Simulation summary

low quartz (SiO₂), (0001) slab, film 7.3 angstroms in thickness / DFT-PBEsol / valence band maximum below the vacuum level 8.50 eV [lab value: SiO2 (amorphous): ionisation energy 9.4 eV]
InGaSe2 (R3m), sheet, 1 layer / PBE+D3(BJ) (remark: doubtful) / valence band maximum below the vacuum level 5.86 eV